[vdW-DF-cx] double perovskite Sr2CuWO6 (remark: doubtful): density of states within about 0.4 eV of the Fermi energy = 0.323 states/eV per atom